a-InGaZnO₄ (low density, 5.53 g/cc), In atom (bonded to 6 O; 3.89 Å from the defect) at an O vacancy (charge +2; the missing O was bonded to 2 In and 1 Zn; nearest metals In at 2.2 Å, In at 2.4 Å, Zn at 2.6 Å, Zn at 3.7 Å and Zn at 3.7 Å) / r2SCAN (remark: not checked against measurements; a learned potential made the glass; without the cell's charged background, about 0.2 eV higher per unit of positive charge; with the core hole its sign may differ) / initial-state In 1s binding-energy shift (relative to its element's mean in the defect-free film): 0.34 eV / initial-state In 1s binding-energy shift (relative to the same atom without the defect): -0.01 eV